compound, symmetry, system, functional, remark, result
Mo8Ti, "C2/m, monoclinic", "(100) facet, t_film = 18.0 Å", HSE06, doubtful: it includes the strain energy of another functional's geometry, surface energy 3.41 J m⁻²
RhZnSb, F-43m, "(110) surface, 4.3 Å film", HSE06, doubtful, density of electronic states g(E) within roughly 0.2 eV on either side of the Fermi level 0.601 states/eV per atom
Nb3CN2, P21, "As substituting for N (site 1 of 2), 1 in 8", v2-sregTM, -, density of electronic states g(E) within roughly 0.4 eV on either side of the Fermi level 0.377 states/eV per atom
PtIr2Co3Ti2, "C2/m, monoclinic", -, r2SCAN, -, average volume per atom 13.0 A^3/atom
Ag2PbBr4, C2/m, -, HISS+SOC, -, calculated largest energy gap near the Fermi level 3.385 eV; calculated electronic gap between occupied and empty levels 3.385 eV
HfTiSnS6, Cm, "sheet, 1 layer", PET-OMat-S+D3(BJ) (machine-learned potential), -, cleaving energy 0.38 J m⁻²
Y3Ru2Ni, P4/mmm, -, HSE06, -, calculated VBM–CBM gap 0.00 eV
Co2NbMg, "Fm-3m, cubic", -, LDA, doubtful: it includes the strain energy of another functional's geometry, formation energy -0.08 eV atom⁻¹
NpY3Sb4, "Pm-3m, cubic", -, HSE06, -, average volume per atom 29.8 A^3/atom
GaNa4I5, "C2/m, monoclinic", -, PBEsol, -, average volume per atom 33.1 A^3/atom
TiSc4O4Se4, "C2/m, monoclinic", "(110) facet, t_film = 10.1 Å", HSEsol, doubtful: it includes the strain energy of another functional's geometry, surface energy 0.81 J m⁻²
γ-Nb4N3, I4/mmm, "Pb substituting for Nb (5-fold site), 5% Pb", PBEsol, -, density of electronic states g(E) within roughly 0.4 eV on either side of the Fermi level 0.417 states/eV per atom